DFT results

Crystal, Symmetry, System, Theory, Remark, Result
gas-phase DI process e⁻ + PtBr(CO)₂ → 2e⁻ + PtBr(CO)⁺ + CO, -, -, B2GP-PLYP-D3(BJ)//ωB97X-D3(BJ), not checked against measurements, thermodynamic energy threshold E_thr at 0 K 10.69 eV
diamond cubic Si, Fd-3m, "In on Si's site next to a vacancy of Si, charge -2, spin 1/2, about C2h symmetry, nucleus: Si with 4 Si at 2.36 to 2.38 Å, 3.94 Å from the atom with the most spin, mean of 4 alike", DD-PBE0 on HSE06 geometries, -, atomic spin population (Voronoi partitioning) 0.010 electrons
beta-silicon nitride, -, "substitutional Ir impurity at the Si site (Ir_Si), net spin 1 μB at charge 0 and 2 μB at charge -1", DFT-r2SCAN, the spin is unsure; such values missed their lab check, full width at half maximum of the emission band at 0 K for electron capture at charge 0 0.50 eV; emission linewidth at 0 K for hole capture by the -1 charge state 0.49 eV
"the aqueous cleavage of the Si-N bond of SiF-NH at a corner of the cage Si4(NH)6, whose other corners bear H (a cluster model of silicon nitride) by F⁻", -, "3 further explicit waters, etchant at 1 mol/L, associative path", PBE0-D3(BJ)/SMD//B3LYP-D4, "this method missed its lab check; in ωB97M-V/SMD it lies below a neighboring minimum, so is no barrier from that side", "G(TS3, Si-N breaking) − ΣG(isolated reactants) at 25 °C 40.5 kJ mol⁻¹"
amorphous SiO₂ with a surface fluorine density of 4.1 nm⁻², -, "N atom (bonded to 2 C, and to Si of the surface) of intact adsorbed imidazole, coverage 0.69 per nm²", r2SCAN+rVV10, "one small patch, and a learned potential made the glass; the surface is metastable, as it has a lower form", d_min(N–C) 1.33 Å; d_max(N–C) 1.38 Å; r(N_ads–Si_surf) 1.89 Å; perpendicular height above the outermost heavy atom of the adsorbate-free substrate -2.0 Å
gas-phase reaction B(OEt)3 → B(OEt)2 + OEt, -, -, a collision-limit estimate on r2SCAN-D4//PBE0-D3(BJ), not checked against measurements, log10 of an upper bound on the high-pressure rate constant in s⁻¹ at 200 °C -36.5; log10 of an upper bound on the high-pressure rate constant in s⁻¹ at 300 °C -26.4; log10 of an upper bound on the high-pressure rate constant in s⁻¹ at 400 °C -19.3
Cu at the (101̄1)[12̄10] symmetric tilt grain boundary of hcp Ru, -, one solute atom per 0.66 nm², RPBE, only its sign in r2SCAN was checked against measurements, "Rice-Wang change in work of separation per solute atom, solute at its most stable site on either fracture surface (negative if embrittling) -0.64 eV"
aqueous cleavage of the Si-O bond of Si(OH)2-O in the ring Si(OH)2O(SiH2O) (a cluster model of strained SiO2) by F⁻, -, "3 further explicit waters, etchant at 1 mol/L, associative path", PBE0-D3(BJ)/SMD//B3LYP-D4, this method missed its lab check, Gibbs free energy barrier at 25 °C (largest rise from the reactants or any preceding minimum) 25.9 kJ mol⁻¹; log10 of the per-bond transition state theory rate in s⁻¹ at 25 °C in 1 M etchant 8.3
CHC adsorbed on Mo(111), -, -, RPBE//rev-vdW-DF2, the same calculation in rev-vdW-DF2 missed its lab check, ΔE_form (ref. CH₄(g) and H₂(g)) 2.07 eV
Co segregant at the O-terminated Ir(111)/SiO₂(0001) coincidence interface (SiO₂ as α-quartz), -, "one solute atom per 0.83 nm², matched at 13:4 surface cells, rotated by 13.9°, SiO2 strained by -0.4% and -0.4%", DFT-PBEsol, "the same calculation in r2SCAN missed its lab check; an idealized interface, with no sites tried inside the SiO2; the partner has distorted; the fracture surfaces are metastable; the bare oxygen-rich face may have a lower form", "Rice-Wang change in cleavage work per impurity atom (negative when embrittling), impurity left on the Ir side of the cleaved interface -0.05 eV"
gaseous TaCl2I, -, name: dichloroiodotantalum, binary-encounter-Bethe (BEB) theory on Hartree-Fock orbitals with an ωB97M-V threshold, not checked against measurements; Hartree-Fock's electronic state may differ from DFT's; a ground state's spin is unsure, total electron-impact ionization cross section at the peak 15.4 Å²; electron impact energy at maximum σ_ion 64 eV
hexagonal lanthanum oxide, "P3̄m1, #164", "La monovacancy (V_La), charge 0, spin 1/2, about C1 symmetry, nucleus: La with 7 O at 2.28 to 2.81 Å, 4.03 Å from the atom with the most spin", DD-PBE0 on HSE06 geometries, "a lower, rearranged state exists; the state is in doubt", atomic spin population (Voronoi partitioning) -0.001 electrons
F at 7.9 atoms per nm² sandwiched by CsCl-type IrAl(110) on either side, -, "listed from the bottom up, close-packed rows parallel", PBEsol + SOC + Landauer transport, the same calculation in r2SCAN missed its lab check on sharp joins of pure metals; an idealized interface; a lower structure may exist, "specific resistance 11.1 fΩ m²; mean electron reflectance 76.9 %; area-normalised Landauer conductance, G/A 0.06957 ×10¹⁵ S/m²"
molybdenum disilicide (MoSi₂), -, "step running along the [11̄1] direction on the (110) facet, C11b structure, unreconstructed, one layer high, from the vicinal (4 3 -1) surface with terraces 13.7 Å wide, lowest-energy edge termination in PBEsol at midway chemical potentials, whose least coordinated atom is Si with 5 neighbours, stoichiometric", DFT-PBEsol, -, reduction in step energy per period due to relaxation 122 meV; total coordination deficit per step period relative to the terraces (r_cut = 3.13 Å) 4; periodicity L along the step direction 4.52 Å; ledge height 2.26 Å
gaseous CoOF, -, name: fluorooxocobalt, binary-encounter-Bethe (BEB) theory on Hartree-Fock orbitals with an ωB97M-V threshold, not checked against measurements; its ionization threshold is unsure; Hartree-Fock's electronic state may differ from DFT's, total electron-impact ionization cross section at the peak 5.04 Å²; electron impact energy at maximum σ_ion 120 eV
a-InZnO (In:Zn = 1:2), -, nearest metal to an H on metal at interstitial H (charge -1), LAK ΔSCF on r2SCAN geometries, not checked against measurements; a learned potential made the glass; some sites may ionize in a larger cell; some sites aren't minima in HSE06; some sites include a lasting rearrangement of the glass; most sites probably have a lower form, 1σ spread of the Zn 2p core-level binding-energy shift over 7 sites where that atom is Zn 0.25 eV
hydroxylated m-ZrO₂(1̄11) with 4.5 × 10¹⁴ bridging OH/cm², -, "reaction O-H* + Ru(tmm)(CO)3 → O-Ru(CO)3(tmm·H)* (Ru(tmm)(CO)3 = tricarbonyl(trimethylenemethane)ruthenium) at a full inhibitor layer of trimethoxy(propyl)silane (bound by Si(nPr)(OMe)3 + H* → SiC5H13O2* + CH4O; 2.3 per nm²), 1.33 nm² cell", r2SCAN+rVV10, "not checked against measurements; from a constrained structure, not a true saddle", "ΔE‡ relative to the separated reactants 3.12 eV; activation energy Ea referenced to the adsorbed state 3.64 eV; transition-state energy difference between the inhibited and uninhibited surfaces (inhibited − uninhibited, each at its best site) 2.90 eV"
interfacial F in the Rh(111)/Ti-TiN(111) coincidence interface (Ti-terminated TiN), -, "substituting on the most compressed Rh site, one solute atom per 1.00 nm², matched at 16:13 surface cells, rotated by 13.9°, TiN strained by -0.4% and -0.4%", DFT-r2SCAN, "not checked against measurements; an idealized interface, with no sites tried inside the TiN", "ΔE_seg (bulk Rh substitutional reference, negative = exothermic segregation) -0.64 eV"
yttrium-doped wurtzite Zn₀.₆₇Mg₀.₃₃O (8.33% of the cation sites) with 4.17% compensating cation vacancies, -, "stress-free, one quasi-random Zn26Mg16Y4O48 cell, lowest unconstrained path found for polarization reversal in 48 formula units", DFT (LDA), not checked against measurements, barrier height for polarization switching 41.9 meV per formula unit
gas-phase dissociative electron attachment e⁻ + EtCOOH → CH2C(O)OH + CH3⁻, -, parent molecule: propionic acid, ωB97M-V//ωB97X-D3(BJ), not checked against measurements, thermodynamic energy threshold E_thr at 0 K 3.64 eV
tetragonal barium titanate, -, substitutional Ru impurity at the Ba site (Ru_Ba), DFT-HSE06, the perfect host is probably unstable at 0 K; less sure for a partly filled d or f shell; the host's gap is unsure, (4+/2+) CTL above the VBM 1.24 eV; (4+/2+) CTL below the CBM 2.13 eV; (2+/+) CTL above the VBM 1.90 eV; (2+/+) CTL below the CBM 1.47 eV; (+/0) CTL above the VBM 2.30 eV; (+/0) CTL below the CBM 1.07 eV
the reaction BN* → B* + N* on Si-terminated NiSi2(111), -, -, harmonic transition-state theory on optB88-vdW//rev-vdW-DF2, the same calculation in rev-vdW-DF2 missed its lab check on barriers; the surface itself rearranges, log10 k_fwd (s⁻¹) at 200 °C -10.6; log10 k_fwd (s⁻¹) at 300 °C -6.6; log10 k_fwd (s⁻¹) at 400 °C -3.7
CuAu-ordered AlAs₂Ga, -, "substitutional Ba impurity at the Ga site (Ba_Ga), an ordered alloy, with the pure elements as reservoirs", rev-vdW-DF2 with HSE06 band edges, not converged with the cell's size; not checked against measurements, defect formation energy E^f for a mid-gap Fermi level 1.30 eV; favored charge state for the Fermi level at the gap center -1 e
Pt2CuIn, P4/mmm, r2SCAN structure, r2SCAN + Boltzmann transport with a constant mean free path, this method missed its lab check, single-band carrier concentration at 295 K from the absolute value of the mean RH 1.68 ×10²² cm⁻³; Hall mobility at 295 K divided by the mean free path in nm 2.44 cm² V⁻¹ s⁻¹